Simulation summary

| Crystal | Space group | System | Functional | Result | experiment |
|---|---|---|---|---|---|
| Pt1 S2 | P$\bar{3}$m1 | -0.8% uniaxial strain along [1-100] | DFT (LDA) | lowest optical phonon frequency at Γ (imaginary shown as negative) 297.0 cm-1 | - |
| WC-type WN | - | - | DFT (PBE) | lowest optical phonon frequency at Γ (imaginary shown as negative) 451.4 cm-1 | - |
| alpha-LiGaO$_2$ | R$\bar{3}$m | -1.5% uniaxial strain along [0001] | PET-OMat-S (machine-learned potential) | lowest optical phonon frequency at Γ (imaginary shown as negative) 196.3 cm-1 | - |
| wurtzite GaN | P6$_3$mc | - | DFT (PBEsol) | lowest optical phonon frequency at Γ (imaginary shown as negative) 136.4 cm-1; direction-averaged optical dielectric constant 5.901 | electronic permittivity 5.35 (hexagonal, 298 K) |